DFT results

Within PBEsol, the (100) surface of NbPd7 [I4/mmm] (3.9 Å film) is found to have a work function of 5.0 eV.

orthorhombic UMoC2(001) [#62] (5.5 Å film) was studied in SG4, where its work function equals 4.6 eV.

Within PBEsol, orthorhombic Ag2Cu7(110) [#71] (4.2 Å film) is found to have a work function of 4.8 eV.

monoclinic AgAl(100) [#12] (4.1 Å film) was studied in PBEsol, where its work function equals 4.4 eV.

monoclinic PtCuZn3(001) [#15] (6.5 Å film) was studied in r2SCAN, where its work function equals 4.7 eV.

A free-standing 2D crystal of monoclinic Mo3VSe7Te [#8] (2 layers) was studied in HSE06+D3(BJ) (remark: doubtful), where its work function equals 5.7 eV.

Within LDA, a (100) film of YIr2P2 (about 8 Å thick (on the ordered crystal's own axes), with Pt for the outermost Ir) is found to have a work function of 4.6 eV.

Within LDA, an As-on-Te substitution (site 1 of 3) in a sheet of ordered WSe0.5Te1.5 (1 in 18) (remark: doubtful) is found to have a work function of 4.8 eV.